DFT results

orthorhombic RbIBr2 in Pnma, orthorhombic was studied in r2SCAN+rVV10, where its volumetric mass density equals 4.28 g/cm^3, its E_hull (compound itself excluded from the hull) equals -37 meV atom⁻¹ and its energy of cohesion equals 2.40 eV per atom. As measured, RbIBr2 (Pnma) has a density of 3.84 g/cm³ (orthorhombic).
tetragonal Tl4BaI6 in P4/mmm, tetragonal was studied in r2SCAN+rVV10, where its volumetric mass density equals 6.55 g/cm^3, its E_hull (compound itself excluded from the hull) equals 33 meV atom⁻¹ and its energy of cohesion equals 2.92 eV per atom.
Within r2SCAN, anti-Th3P4-type Pr4As3 is found to have a volumetric mass density of 6.95 g/cm^3, an E_hull (compound itself excluded from the hull) of 48 meV atom⁻¹ and a DOS(EF) of 0.99 per eV per atom. Experimentally, it has a density of 7.196 g/cm³ (anti-Th3P4 type, X-ray diffraction).
Within r2SCAN, tetragonal PbBiO2Cl in P4/mmm, tetragonal is found to have a volumetric mass density of 8.21 g/cm^3, an E_hull (compound itself excluded from the hull) of 16 meV atom⁻¹ and an energy of cohesion of 3.83 eV per atom. Measurements on PbBiO2Cl (perite, Cmcm) find a density of 8.16 g/cm³.
tetragonal ZrAlGe in I4/mmm, tetragonal was studied in r2SCAN, where its volumetric mass density equals 5.91 g/cm^3, its energy of cohesion equals 4.95 eV per atom and its DOS(EF) equals 0.434 per eV per atom.
Within PBEsol, LiSbS2 in I41/amd is found to have a volumetric mass density of 4.07 g/cm^3 and a DOS(EF) of 0.03 per eV per atom.
orthorhombic CaAuIn2 in Cmcm, orthorhombic was studied in r2SCAN, where its volumetric mass density equals 8.20 g/cm^3, its E_hull (compound itself excluded from the hull) equals -20 meV atom⁻¹, its energy of cohesion equals 3.21 eV per atom and its DOS(EF) equals 0.27 per eV per atom.
Within r2SCAN, orthorhombic Y5AlGe2 in Ama2, orthorhombic is found to have a volumetric mass density of 4.91 g/cm^3, an E_hull (compound itself excluded from the hull) of 14 meV atom⁻¹, an energy of cohesion of 4.72 eV per atom and a DOS(EF) of 0.50 per eV per atom.
Within optB86b-vdW, rhombohedral LiCu2 in R-3m, rhombohedral is found to have a volumetric mass density of 6.11 g/cm^3, an E_hull (compound itself excluded from the hull) of 56 meV atom⁻¹ and a DOS(EF) of 0.31 per eV per atom.
Within PBE, tetragonal VTc4FeGe2 in P4/mmm, tetragonal is found to have a volumetric mass density of 9.71 g/cm^3, an E_hull (compound itself excluded from the hull) of 10 meV atom⁻¹, an energy of cohesion of 5.85 eV per atom and a DOS(EF) of 0.68 per eV per atom.
TiO(SO4) in Pnma was studied in r2SCAN, where its volumetric mass density equals 2.76 g/cm^3, its E_hull (compound itself excluded from the hull) equals 6 meV atom⁻¹ and its energy of cohesion equals 5.33 eV per atom. In experiments on TiO(SO4) (phase not stated), the density is 2.96 g/cm³.
tetragonal CaB2C2 in I4/mcm, tetragonal was studied in r2SCAN, where its volumetric mass density equals 2.70 g/cm^3, its E_hull (compound itself excluded from the hull) equals -71 meV atom⁻¹ and its energy of cohesion equals 6.37 eV per atom.